Calculated properties

| Formula | System | Theory | Remark | Segregation energy from an interstitial site in bulk IrAl (negative if bound) (most stable site) [eV] |
|---|---|---|---|---|
| interstitial H at the metastable form of the coincidence interface of IrAl(110) with O-terminated α-quartz SiO2(0001) | one solute per 1.27 nm² of interface, lattice-matched at 10:6 surface cells with a 0° twist, mismatch strain of 1.4% and -0.6% taken up by SiO2 | PBEsol | not checked against measurements; an idealized interface, with no sites tried inside the SiO2; the partner has distorted; the clean interface may be only metastable | -2.46 |
| interstitially dissolved H at the [1-10] symmetric tilt Σ3 (112) grain boundary in CsCl-type IrAl | A = 0.88 nm² per solute | PBEsol | not checked against measurements | -0.97 |